DFT results

Ti_Al in chalcopyrite AgAlS2 (1/8 substitution) was studied in DFT-r2SCAN, where its substitution energy E_sub equals 0.12 eV. Within DFT-PBEsol, Hf_Nb (site 1 of 3) in trigonal Ta5Nb3C2N2 in P3m1, trigonal (1/12 substitution) is found to have a substitution energy E_sub of -0.27 eV.